Computed values

With HSE06 hybrid DFT, we obtain for Sr3BaO4 in No. 221 a calculated electronic band gap of 3.92 eV.

Calculations on MgAl2GeN4 in No. 121 (+3% biaxial strain parallel to (100)) with MN15 yield a calculated electronic band gap of 5.84 eV.